Calculated properties

Formula; Symmetry; Method; Result; measured
Hg₂SnSiAs₄; I4̄; HSE; "calculated density 6.71 g/cm³; ΔE vs. competing phases 14 meV/atom"; -
PbSn3O8; Immm; r²SCAN; "calculated density 7.62 g/cm³; ΔE vs. competing phases 12 meV/atom; cohesive energy (E_coh) 4.57 eV/atom"; -
tantalum diantimonide; C2/m; r²SCAN; "calculated density 10.33 g/cm³; ΔE vs. competing phases -55 meV/atom; cohesive energy (E_coh) 4.53 eV/atom; DOS at EF 0.11 per eV per atom"; -
praseodymium tantalum oxide PrTa₃O₉; P2₁/m; r²SCAN; "calculated density 8.13 g/cm³; ΔE vs. competing phases -7 meV/atom"; -
strontium tantalum oxide Sr₅Ta₄O₁₅; P3̄m1; r²SCAN; "calculated density 7.27 g/cm³; ΔE vs. competing phases 14 meV/atom; cohesive energy (E_coh) 6.79 eV/atom"; -
zinc blende gallium bismide; F4̄3m; r2SCAN+rVV10; "calculated density 7.34 g/cm³; ΔE vs. competing phases 5 meV/atom; cohesive energy (E_coh) 2.78 eV/atom; DOS at EF 0.05 per eV per atom"; -
Nb3TeI7; P3m1; r2SCAN+rVV10; "calculated density 6.07 g/cm³; ΔE vs. competing phases -39 meV/atom; cohesive energy (E_coh) 3.67 eV/atom"; -
La2Cu2Ga; Immm; r²SCAN; "calculated density 7.18 g/cm³; ΔE vs. competing phases 48 meV/atom; cohesive energy (E_coh) 4.04 eV/atom; DOS at EF 0.95 per eV per atom"; -
spinel magnesium indate; Fd3̄m; r²SCAN; "calculated density 5.91 g/cm³; ΔE vs. competing phases 41 meV/atom; cohesive energy (E_coh) 4.67 eV/atom"; -
intermetallic Ti₂WGa; P4/mmm; r²SCAN; "calculated density 9.18 g/cm³; ΔE vs. competing phases 21 meV/atom; cohesive energy (E_coh) 5.39 eV/atom; DOS at EF 0.52 per eV per atom"; -
zirconium monotelluride; P6̄m2; r2SCAN+rVV10; "calculated density 7.55 g/cm³; ΔE vs. competing phases -50 meV/atom; cohesive energy (E_coh) 5.28 eV/atom; DOS at EF 0.12 per eV per atom"; -
aluminium monoxycarbide; R3̄m; r²SCAN; "calculated density 3.44 g/cm³; ΔE vs. competing phases 85 meV/atom; cohesive energy (E_coh) 5.83 eV/atom"; Al2CO (wurtzite type, P63mc): density 3.09 g/cm³ (X-ray density, x-ray diffraction)